When a neutral Te vacancy in Pd7Te (Fm-3m) (32-atom cell) is calculated with r2SCAN, the electronic DOS in a window of about ±0.4 eV centered on the Fermi energy is 1.274 states/eV per atom.

We ran MS-PBEl on Pd₂Te₃ (R-3c) and found that its electronic DOS in a window of about ±0.4 eV centered on the Fermi energy is 0.500 states/eV per atom.

When Hf3FePt12 (P4/mmm) is calculated with rMS-RPBEl, the electronic DOS in a window of about ±0.4 eV centered on the Fermi energy is 0.438 states/eV per atom, the spin polarisation near the Fermi level is -22.66 % and the maximum atom-resolved spin moment is 3.590 μB.

When Se substituting for S in NbS (P-6m2) (12.5% Se) is calculated with v2-sregTM (remark: doubtful: the cells may differ in a second way, such as a distortion that only some of them made, so their differences needn't come from the stated change), the electronic DOS in a window of about ±0.4 eV centered on the Fermi energy is 0.606 states/eV per atom.

When vanadium incorporated on the W sublattice in monoclinic WP₂ (25% V) is calculated with rMS-RPBEl, the electronic DOS in a window of about ±0.4 eV centered on the Fermi energy is 0.369 states/eV per atom.

When Hf substituting for Zr in Zr2WGe2 (P4/mbm) (1 in 12) is calculated with PBEsol, the electronic DOS in a window of about ±0.4 eV centered on the Fermi energy is 0.352 states/eV per atom.

When Rh substituting for Ti in C15 TiCo2 (Fd-3m) (1 in 8) is calculated with SOGGA (remark: doubtful: the average over energy may be far from the value at the Fermi level itself, and can even change the other way), the electronic DOS in a window of about ±0.4 eV centered on the Fermi energy is 1.399 states/eV per atom.

We ran rVV10 on Pt5SSe8Te (P3m1) and found that its electronic DOS in a window of about ±0.4 eV centered on the Fermi energy is 0.319 states/eV per atom.

We ran HSE06 on a Mg_{Ag} center (site 4 of 6) in AuAg₃In₂ (P3m1) (1 in 24) and found that its electronic DOS in a window of about ±0.4 eV centered on the Fermi energy is 0.292 states/eV per atom.

We ran r2SCAN on a neutral As-on-Ag antisite in Li2CaAg2As2 (R-3m) (28-atom cell) and found that its electronic DOS in a window of about ±0.4 eV centered on the Fermi energy is 0.082 states/eV per atom.

We ran r²SCAN+rVV10 on ordered NbSe₀.₂₅S₂.₇₅ (Pm) and found that its electronic DOS in a window of about ±0.4 eV centered on the Fermi energy is 0.224 states/eV per atom.

We ran BEEF-vdW on a Ge_{Ga} center in Sc₄RuCu₂Ga (R-3m) (1 in 4) and found that its electronic DOS in a window of about ±0.4 eV centered on the Fermi energy is 0.643 states/eV per atom.

We ran BEEF-vdW on Sn substituting for Sb in Sc4AsSbBi2 (P2/m) (1 in 4) and found that its electronic DOS in a window of about ±0.4 eV centered on the Fermi energy is 0.271 states/eV per atom.

When Ru₁₀CuRh₅Pt₄ (P3m1) (far pair) is calculated with r²SCAN+rVV10, the electronic DOS in a window of about ±0.4 eV centered on the Fermi energy is 1.081 states/eV per atom.

When a Zr_{Ca} center in CaYAu₂Ga₄ (Amm2) (1 in 4) is calculated with OFR2, the electronic DOS in a window of about ±0.4 eV centered on the Fermi energy is 0.320 states/eV per atom.

We ran r²SCAN+rVV10 on a neutral Fe vacancy in MnFe2Rh9 (P4/mmm) (48-atom cell) (remark: not the ground state) and found that its electronic DOS in a window of about ±0.4 eV centered on the Fermi energy is 1.151 states/eV per atom, its spin polarisation near the Fermi level is 11.63 % and its maximum atom-resolved spin moment is 3.873 μB.

We ran LDA on Y₅Ag₂In (I4/mcm) and found that its electronic DOS in a window of about ±0.4 eV centered on the Fermi energy is 1.283 states/eV per atom.

When a neutral V vacancy (next to 8 V) in V8Rh (I4/mmm) (27-atom cell) is calculated with r2SCAN, the electronic DOS in a window of about ±0.4 eV centered on the Fermi energy is 1.112 states/eV per atom.

We ran vdW-DF on Mn substituting for Rh in CrRh2Se4 (P-1) (1 in 8) and found that its electronic DOS in a window of about ±0.4 eV centered on the Fermi energy is 0.441 states/eV per atom, its spin polarisation near the Fermi level is 2.43 %, its total spin magnetic moment of the cell is 4.473 μB and its maximum atom-resolved spin moment is 4.091 μB.

We ran AM05 on a Zr_{Hf}[0] center in ordered CaHf₀.₅Zr₀.₅Sb₂ (P2/m) (32-atom cell) and found that its electronic DOS in a window of about ±0.4 eV centered on the Fermi energy is 0.288 states/eV per atom.

When a V_{Rh}[0] center in cubic CuRh₂O₄ (28-atom cell) is calculated with AM05, the electronic DOS in a window of about ±0.4 eV centered on the Fermi energy is 0.858 states/eV per atom, the total spin magnetic moment of the cell is 0.008 μB and the maximum atom-resolved spin moment is 0.001 μB.

We ran MS-PBEl on a Pt_{Co} center in β-CoAl (1 in 16) and found that its electronic DOS in a window of about ±0.4 eV centered on the Fermi energy is 0.526 states/eV per atom.

We ran v2-sregTM on a Bi_{Si} center (site 4 of 4) in Si₇C₅Ge₂ (I-4m2) (14.3% Bi) (remark: doubtful) and found that its electronic DOS in a window of about ±0.4 eV centered on the Fermi energy is 0.256 states/eV per atom.

We ran vdW-DF2 on Ga substituting for Nb (12-fold site) in Nb5Te4 (I4/m) (1 in 25) and found that its electronic DOS in a window of about ±0.4 eV centered on the Fermi energy is 0.475 states/eV per atom.